First-principles data

When LaCeAl₂O₆ in R32 (temperature: 1600) is calculated with PET-OMat, by classical dynamics, the mean linear thermal expansion coefficient from 300 to 1600 K by molecular dynamics with a universal interatomic potential is 14.7 ppm/°C. When LaYOs₄P₄ in P4/mmm (temperature: 1600) is calculated with PET-MAD, the mean linear thermal expansion coefficient from 300 to 1600 K by molecular dynamics with a universal interatomic potential is 10.7 ppm/°C and the axial CTE anisotropy α_max − α_min (300–1600 K, universal MLIP MD) is 10.3 ppm/°C. We ran PET-MAD on Ir₂BeAl in P4/mmm (temperature: 1600) and found that its mean linear thermal expansion coefficient from 300 to 1600 K by molecular dynamics with a universal interatomic potential is 9.5 ppm/°C and its axial CTE anisotropy α_max − α_min (300–1600 K, universal MLIP MD) is 0.0 ppm/°C. When double perovskite Sr₂ScNbO₆ in P2₁/c (temperature: 1600) is calculated with PET-MAD, the mean linear thermal expansion coefficient from 300 to 1600 K by molecular dynamics with a universal interatomic potential is 12.2 ppm/°C. When U₄BC₃ in C2/m (temperature: 1600) is calculated with PET-OMat, by classical dynamics, the mean linear thermal expansion coefficient from 300 to 1600 K by molecular dynamics with a universal interatomic potential is 7.7 ppm/°C. We ran PET-OMat on Ruddlesden-Popper Sr₃Fe₂O₆ in I4/mmm (temperature: 1600) and found that its mean linear thermal expansion coefficient from 300 to 1600 K by molecular dynamics with a universal interatomic potential is 27.1 ppm/°C and its axial CTE anisotropy α_max − α_min (300–1600 K, universal MLIP MD) is 5.9 ppm/°C. We ran PET-MAD on CaCu₄MgO₈ in I-4 (temperature: 1600) and found that its mean linear thermal expansion coefficient from 300 to 1600 K by molecular dynamics with a universal interatomic potential is 15.1 ppm/°C and its axial CTE anisotropy α_max − α_min (300–1600 K, universal MLIP MD) is 12.9 ppm/°C. When ThIr₂Si₂ in I4/mmm (temperature: 1600) is calculated with PET-MAD, the mean linear thermal expansion coefficient from 300 to 1600 K by molecular dynamics with a universal interatomic potential is 8.8 ppm/°C and the axial CTE anisotropy α_max − α_min (300–1600 K, universal MLIP MD) is 3.6 ppm/°C. We ran PET-MAD on Hf₄Ni₃Au in Amm2 (temperature: 1600) and found that its mean linear thermal expansion coefficient from 300 to 1600 K by molecular dynamics with a universal interatomic potential is 10.1 ppm/°C and its axial CTE anisotropy α_max − α_min (300–1600 K, universal MLIP MD) is 7.2 ppm/°C. We ran PET-MAD, by classical dynamics on γ-lithium metaborate (temperature: 1600) and found that its mean linear thermal expansion coefficient from 300 to 1600 K by molecular dynamics with a universal interatomic potential is 17.1 ppm/°C. When Ba2NdFeO5 in P21/c (temperature: 1600) is calculated with PET-OMat, by classical dynamics, the mean linear thermal expansion coefficient from 300 to 1600 K by molecular dynamics with a universal interatomic potential is 17.4 ppm/°C. When Li5Mn4O10 in P1 (temperature: 1600) is calculated with PET-OMat, the mean linear thermal expansion coefficient from 300 to 1600 K by molecular dynamics with a universal interatomic potential is 24.7 ppm/°C.